First-principles data

| compound | space group | method | remark | mixing energy relative to AgZn2AlO4 and AgZn2GaO4 in the I-42m structure [meV/atom] |
|---|---|---|---|---|
| ordered AgZn2Al0.5Ga0.5O4 | No. 38 | DFT-PBEsol | doubtful: it relaxed to a cell whose proportions differ from the given one's by over 8% | 0.757 |